Calculated properties

Task: estimate the revTPSS result for TiSiC2 [R3m].
Answer: theoretical band gap 1.2 eV

Q: What does GGA-PBE give for a 2D slab of Hf2S3Se (+0.75% uniaxial strain in its plane, at right angles to a shortest lattice vector)?
A: The ionization energy is 6.0 eV.

Q: What does GGA-PBE give for InAs?
A: The density is 5.314 g/cm³, the mean distance to the nearest neighbour is 2.680 Å, the lattice constant a is 6.190 Å and the shortest distance from In to another atom is 2.680 Å.
As measured, InAs (F-43m) has a density of 5.67 g/cm³ and a = 6.06 Å (unstrained).

Task: estimate the PBE0 result for CdS [P6_3mc].
Answer: theoretical band gap 2.7 eV
Experiment gives CdS (cubic, F-43m) a band gap of 2.5 eV (direct).

Q: What does GGA-PBEsol give for CsH2PO4 [P2_1] (-2.4% biaxial strain in the (001) plane)?
A: The theoretical band gap is 5.5 eV.

Task: estimate the PET-OMat-S (machine-learned potential) result for Ga5PAs4 [I-4].
Answer: shear modulus (Hill average) 40.21 GPa, Young's modulus (Hill average) 99.45 GPa, elastic constant C11 108.6 GPa, elastic constant C12 35.92 GPa, elastic constant C13 44.31 GPa and elastic constant C33 100.3 GPa

Task: estimate the GGA-PBE result for W2IrCu [Pmm2].
Answer: formation energy 0.0 eV per atom

Task: estimate the PET-OMat-S+D3(BJ) (machine-learned potential) result for ScAsSe2Te [R3m] (remark: without LO-TO splitting).
Answer: highest zone-center phonon 261 cm⁻¹